CNVW3 in Imm2, (010) plane strained biaxially by +1.5% by r²SCAN (remark: without LO-TO splitting) -> top zone-centre optical mode 698 cm^-1